Computed values

* unsupported 5-cation-layer (111) slab cleaved from ferroelectric o-HfO₂ (Pca21), c as the polar axis, uptake of 6 H₂O per surface in a 45 Å² cell: r2SCAN+rVV10 (remark: not checked against measurements) avg. cation Bader charge, cation layer no. 1 from positive polar face 2.67 e, avg. cation Bader charge, cation layer no. 2 from positive polar face 2.66 e, avg. cation Bader charge, cation layer no. 3 from positive polar face 2.66 e, avg. cation Bader charge, cation layer no. 4 from positive polar face 2.66 e, avg. cation Bader charge, cation layer no. 5 from positive polar face 2.67 e
* slab model of the monoclinic Hf₀.₅Zr₀.₅O₂ (-111) surface (P21/c, free-standing, 5 cation layers), alternating Hf and Zr planes, 2×1 supercell, clean surfaces: r2SCAN+rVV10 (remark: not checked against measurements) average cation Bader charge in cation layer 1 from the surface (averaged over both surfaces) 2.63 e, average cation Bader charge in cation layer 2 from the surface (averaged over both surfaces) 2.67 e, average cation Bader charge in cation layer 3 from the surface (averaged over both surfaces) 2.67 e